We ran SevenNet-l3i5 (machine-learned potential) on ordered Mg₀.₈Zn₀.₂S₀.₂Te₀.₈ (P1) and found that its Θ_D (elastic) is 214.3 K.